DFT results

With r2SCAN+rVV10, we obtain for orthorhombic ScSbTe (No. 62) a volume of 25.2 Å³ per atom.
With r2SCAN, we obtain for an ilmenite-type cobalt titanate(20-25) slab a surface energy of 1.12 J/m².